Task: estimate the HSE06 result for an O vacancy ($\mathrm{V_{O}}$) in CaSc$_2$TiO$_6$ [R3] (9b position, fractional coordinates 0.08, 0.71, 0.28) (remark: further charges may be stable).
Answer: ε(1+/2+) − E$_v$ 3.59 eV, E$_c$ − ε(1+/2+) 1.61 eV, ε(0/1+) − E$_v$ 4.16 eV and E$_c$ − ε(0/1+) 1.04 eV

Q: What does r²SCAN+rVV10 with HSE06 band edges give for a H interstitial ($\mathrm{H_{i}}$) in PNF$_2$ [Cmc2$_1$] (in the growth regime where the defect forms most readily)?
A: The defect formation energy of the +1 charge state for E$_F$ at the valence band edge is -1.76 eV, the defect formation energy of the 0 charge state for E$_F$ at the valence band edge is 2.80 eV and the defect formation energy of the -1 charge state for E$_F$ at the valence band edge is 6.32 eV.

Q: What does r2SCAN give for the (10-11) surface of Cu3MgFe2O8 [R-3m] (ending in half a plane of O over Fe and, on the other side, ending in half a plane of O over O)?
A: The γ$_{avg}$ is 1.75 J/m^2 and the average of the principal surface stresses (mean of both faces, tension positive) is 1.4 N/m.

Task: estimate the r2SCAN result for BaAl$_2$Si$_2$ (100) [Cmcm] (terminated by BaAl$_2$Si$_2$ over BaAl$_2$Si$_2$).
Answer: E$_{surf}$ 0.8 J/m^2

Task: estimate the r2SCAN result for the (001) surface of Hf2In [I4/mmm] (ending in In over Hf).
Answer: work function 4.7 eV

Task: estimate the r²SCAN with HSE06 band edges result for a H interstitial ($\mathrm{H_{i}}$) in LiCuO [I4/mmm] (in the growth regime where the defect forms most readily).
Answer: defect formation energy with E$_F$ halfway between the VBM and CBM 1.81 eV

Q: What does r2SCAN give for Sc3N2 [P-3m1]?
A: The volume is 14 A^3/atom.

Task: estimate the r²SCAN with HSE06 band edges result for O vacancy in InNbO4 [P2/c] (site 4g at 0.24 0.12 0.6) (remark: further charges may be stable).
Answer: photoluminescence linewidth at 300 K for recombination of a valence-band hole with the defect in charge state 0 0.63 eV